| compound | space group | case | functional | result | experimental value |
|---|---|---|---|---|---|
| Fr2CsSb | Fm-3m | - | r²SCAN+rVV10 | density ρ 5.93 g/cc; signed distance to the hull of all other phases (positive above) 4 meV atom⁻¹ | - |
| intermetallic MgHfZn$_2$ | Pmm2, orthorhombic | - | DFT-r2SCAN | density ρ 7.71 g/cc; signed distance to the hull of all other phases (positive above) 17 meV atom⁻¹; E$_{coh}$ 2.95 eV per atom; density of states at the Fermi level 0.51 per eV per atom | - |
| NaAgXeO$_2$ | P$\bar{1}$, triclinic | - | DFT-r2SCAN | density ρ 4.18 g/cc; signed distance to the hull of all other phases (positive above) 36 meV atom⁻¹; E$_{coh}$ 2.55 eV per atom | - |
| Ba$_2$OsC$_2$ (barium osmium carbide) | P$\bar{3}$m1, trigonal | - | DFT-r2SCAN | density ρ 6.77 g/cc; signed distance to the hull of all other phases (positive above) 122 meV atom⁻¹; E$_{coh}$ 5.45 eV per atom; density of states at the Fermi level 0.28 per eV per atom | - |
| Ca$_3$WInAs$_5$ (calcium tungsten indium arsenide) | P1, triclinic | - | DFT-r2SCAN | density ρ 4.88 g/cc; signed distance to the hull of all other phases (positive above) 258 meV atom⁻¹; E$_{coh}$ 3.72 eV per atom | - |
| Li$_2$V$_2$P$_6$O$_{18}$·14H$_2$O | P1, triclinic | - | r²SCAN+U | density ρ 2.18 g/cc; signed distance to the hull of all other phases (positive above) 29 meV atom⁻¹ | - |
| AlZr$_3$N$_5$ (aluminum zirconium nitride) | C2/m, monoclinic | - | DFT-r2SCAN | density ρ 5.35 g/cc; signed distance to the hull of all other phases (positive above) 69 meV atom⁻¹; E$_{coh}$ 6.65 eV per atom | - |
| Al$_2$HfS$_5$ (aluminum hafnium sulfide) | P$\bar{1}$, triclinic | spin polarization neglected | r²SCAN+rVV10 | density ρ 4.01 g/cc; E$_{coh}$ 5.07 eV per atom | - |
| SrCuGaP$_2$ (strontium copper gallium phosphide) | P2$_1$/c, monoclinic | - | DFT-r2SCAN | density ρ 4.88 g/cc; E$_{coh}$ 3.80 eV per atom | - |
| intermetallic VCr$_3$Ni$_3$ | Cm, monoclinic | - | DFT-r2SCAN | density ρ 7.69 g/cc; signed distance to the hull of all other phases (positive above) 33 meV atom⁻¹; E$_{coh}$ 4.25 eV per atom; density of states at the Fermi level 0.54 per eV per atom | - |
| SrMn$_7$O$_8$ (strontium manganese oxide) | P2$_1$, monoclinic | - | r²SCAN+U | density ρ 4.49 g/cc | - |
| LaCuSiTe4 | P4/nbm | - | r²SCAN+rVV10 | density ρ 6.10 g/cc; signed distance to the hull of all other phases (positive above) 79 meV atom⁻¹; E$_{coh}$ 4.00 eV per atom; density of states at the Fermi level 0.09 per eV per atom | - |
| intermetallic BaNb$_2$Ni | Cmce, orthorhombic | - | DFT-r2SCAN | density ρ 5.46 g/cc; signed distance to the hull of all other phases (positive above) 99 meV atom⁻¹; E$_{coh}$ 4.92 eV per atom; density of states at the Fermi level 1.12 per eV per atom | - |
| Ti$_2$NiGe$_2$ (titanium nickel germanide) | P2$_1$/m, monoclinic | - | DFT-r2SCAN | density ρ 6.76 g/cc; signed distance to the hull of all other phases (positive above) 72 meV atom⁻¹; E$_{coh}$ 5.00 eV per atom; density of states at the Fermi level 0.61 per eV per atom | - |
| BiCu$_4$O$_4$ (bismuth copper oxide) | P$\bar{1}$, triclinic | - | r²SCAN+rVV10 | density ρ 7.73 g/cc; signed distance to the hull of all other phases (positive above) 78 meV atom⁻¹; E$_{coh}$ 4.14 eV per atom; density of states at the Fermi level 0.19 per eV per atom | - |
| MgMnCo3Ge | P63mc | - | r²SCAN+rVV10 | density ρ 6.94 g/cc; signed distance to the hull of all other phases (positive above) 75 meV atom⁻¹; E$_{coh}$ 4.20 eV per atom; density of states at the Fermi level 0.53 per eV per atom | - |
| BaY$_3$InSi$_2$ (barium yttrium indium silicide) | Pmmn, orthorhombic | - | DFT-PBEsol | density ρ 5.00 g/cc; density of states at the Fermi level 0.79 per eV per atom | - |
| Sc$_4$Zr$_5$S$_9$ (scandium zirconium sulfide) | P$\bar{6}$m2, hexagonal | - | r²SCAN+rVV10 | density ρ 4.83 g/cc; signed distance to the hull of all other phases (positive above) 18 meV atom⁻¹; E$_{coh}$ 6.14 eV per atom; density of states at the Fermi level 0.23 per eV per atom | - |
| FeScRuO$_5$ (iron scandium ruthenium oxide) | P$\bar{1}$, triclinic | - | r²SCAN+U | density ρ 5.22 g/cc; signed distance to the hull of all other phases (positive above) 107 meV atom⁻¹ | - |
| Ni$_2$O(OH)$_2$ | R$\bar{3}$m, rhombohedral | - | r²SCAN+U+rVV10 | density ρ 5.01 g/cc; signed distance to the hull of all other phases (positive above) 15 meV atom⁻¹ | - |
| AlNb$_3$O$_6$ (aluminum niobium oxide) | R$\bar{3}$, rhombohedral | - | DFT-r2SCAN | density ρ 5.31 g/cc; E$_{coh}$ 6.71 eV per atom; density of states at the Fermi level 0.088 per eV per atom | - |
| intermetallic WCo$_2$Pt | I$\bar{4}$m2, tetragonal | - | DFT-r2SCAN | density ρ 15.84 g/cc; signed distance to the hull of all other phases (positive above) 77 meV atom⁻¹; E$_{coh}$ 5.83 eV per atom; density of states at the Fermi level 0.53 per eV per atom | - |
| BAsO$_4$ (boron arsenate) | Cc, monoclinic | - | r²SCAN+rVV10 | density ρ 3.60 g/cc; signed distance to the hull of all other phases (positive above) 17 meV atom⁻¹; E$_{coh}$ 5.31 eV per atom | BAsO4 (I-4): density 3.64 g/cm³ |
| CuCd$_3$Os$_4$O$_{13}$F | Cm, monoclinic | - | r²SCAN+U | density ρ 8.84 g/cc; signed distance to the hull of all other phases (positive above) 38 meV atom⁻¹; density of states at the Fermi level 0.22 per eV per atom | - |